Computed values

tetragonal Fe5GaAl2 (I4/mmm) by PBEsol+DMFT → largest paramagnetic-state d-shell local moment at long times 2.156 Bohr magnetons, maximum short-time (τ = 0) d-shell moment 2.495 Bohr magnetons
YRu2AsP (I4mm) by PBEsol+DMFT → largest paramagnetic-state d-shell local moment at long times 0.048 Bohr magnetons, maximum short-time (τ = 0) d-shell moment 1.440 Bohr magnetons, m*/m_band 1.077
ScNbMnFe (P42/mmc) by PBEsol+DMFT → largest paramagnetic-state d-shell local moment at long times 0.627 Bohr magnetons, maximum short-time (τ = 0) d-shell moment 1.966 Bohr magnetons, m*/m_band 1.516
Fe3PtNi4 (C2/m) by PBEsol+DMFT → largest paramagnetic-state d-shell local moment at long times 2.343 Bohr magnetons, maximum short-time (τ = 0) d-shell moment 2.648 Bohr magnetons
ErZrCo2 (P4/mmm) by PBEsol+DMFT → largest paramagnetic-state d-shell local moment at long times 0.386 Bohr magnetons, maximum short-time (τ = 0) d-shell moment 1.468 Bohr magnetons, m*/m_band 1.659
TaV2WTe8 (Imm2), on the lattice of TaNb2WTe8 by PBEsol+DMFT → largest paramagnetic-state d-shell local moment at long times 0.934 Bohr magnetons, maximum short-time (τ = 0) d-shell moment 2.086 Bohr magnetons, m*/m_band 1.716
rhombohedral ZrV3Se8 (R-3m) by PBEsol+DMFT → largest paramagnetic-state d-shell local moment at long times 0.822 Bohr magnetons, maximum short-time (τ = 0) d-shell moment 1.961 Bohr magnetons, m*/m_band 1.755
CuTa2O6 (Cmmm) by PBEsol+DMFT → largest paramagnetic-state d-shell local moment at long times 0.931 Bohr magnetons, maximum short-time (τ = 0) d-shell moment 0.976 Bohr magnetons
Mg2RuH6 (Fm-3m), +1% uniaxial strain along [111] by PBEsol+DMFT → largest paramagnetic-state d-shell local moment at long times 0.030 Bohr magnetons, maximum short-time (τ = 0) d-shell moment 1.200 Bohr magnetons
T′-lanthanum cuprate, +1.6% biaxial strain in the (100) plane, other dimensions held by PBEsol+DMFT → largest paramagnetic-state d-shell local moment at long times 0.128 Bohr magnetons, maximum short-time (τ = 0) d-shell moment 0.703 Bohr magnetons, m*/m_band 1.328
MnCo2Pt9 (P4/mmm) by PBEsol+DMFT → largest paramagnetic-state d-shell local moment at long times 4.034 Bohr magnetons, maximum short-time (τ = 0) d-shell moment 4.134 Bohr magnetons
Fe5Ga2Si (I4/mmm), -0.75% biaxial strain in the (001) plane by PBEsol+DMFT → largest paramagnetic-state d-shell local moment at long times 2.098 Bohr magnetons, maximum short-time (τ = 0) d-shell moment 2.447 Bohr magnetons
TiWS2Se2 (P-3m1), -0.5% biaxial strain in the (0001) plane by PBEsol+DMFT → largest paramagnetic-state d-shell local moment at long times 0.090 Bohr magnetons, maximum short-time (τ = 0) d-shell moment 1.487 Bohr magnetons, m*/m_band 1.087
manganese aluminum boride MAB phase, -1% uniaxial strain along [001] by PBEsol+DMFT → largest paramagnetic-state d-shell local moment at long times 0.398 Bohr magnetons, maximum short-time (τ = 0) d-shell moment 1.843 Bohr magnetons, m*/m_band 1.547
triclinic Y3CuSe6 (P-1), +2% uniaxial strain along [001] by PBEsol+DMFT → largest paramagnetic-state d-shell local moment at long times 0.030 Bohr magnetons, maximum short-time (τ = 0) d-shell moment 0.501 Bohr magnetons, m*/m_band 1.005
chi-WCo3, -1.2% biaxial strain in the (0001) plane by PBEsol+DMFT → largest paramagnetic-state d-shell local moment at long times 0.198 Bohr magnetons, maximum short-time (τ = 0) d-shell moment 1.446 Bohr magnetons, m*/m_band 1.480
W3Ta2NbAl2 (Pm) by PBEsol+DMFT → largest paramagnetic-state d-shell local moment at long times 0.122 Bohr magnetons, maximum short-time (τ = 0) d-shell moment 1.721 Bohr magnetons, m*/m_band 1.019
hexagonal HfMnC (P-62m) by PBEsol+DMFT → largest paramagnetic-state d-shell local moment at long times 0.312 Bohr magnetons, maximum short-time (τ = 0) d-shell moment 1.843 Bohr magnetons, m*/m_band 1.339
Re5FeCo4 (P4/mmm) by PBEsol+DMFT → largest paramagnetic-state d-shell local moment at long times 1.402 Bohr magnetons, maximum short-time (τ = 0) d-shell moment 2.102 Bohr magnetons
L12 titanium trialuminide, -2% uniaxial strain along [110] by PBEsol+DMFT → largest paramagnetic-state d-shell local moment at long times 0.167 Bohr magnetons, maximum short-time (τ = 0) d-shell moment 1.656 Bohr magnetons, m*/m_band 1.131
Nb3Au (Pm-3n) by PBEsol+DMFT → largest paramagnetic-state d-shell local moment at long times 0.209 Bohr magnetons, maximum short-time (τ = 0) d-shell moment 1.758 Bohr magnetons, m*/m_band 1.171
orthorhombic FeCo3Ni2 (Cmmm) by PBEsol+DMFT → largest paramagnetic-state d-shell local moment at long times 2.256 Bohr magnetons, maximum short-time (τ = 0) d-shell moment 2.606 Bohr magnetons
rhombohedral Ti3O (R32), on the lattice of Zr3O by PBEsol+DMFT → largest paramagnetic-state d-shell local moment at long times 0.269 Bohr magnetons, maximum short-time (τ = 0) d-shell moment 1.673 Bohr magnetons, m*/m_band 1.399
Ti8CoPd3 (P4/mmm), +1% biaxial strain in the (110) plane by PBEsol+DMFT → largest paramagnetic-state d-shell local moment at long times 0.350 Bohr magnetons, maximum short-time (τ = 0) d-shell moment 1.667 Bohr magnetons, m*/m_band 1.266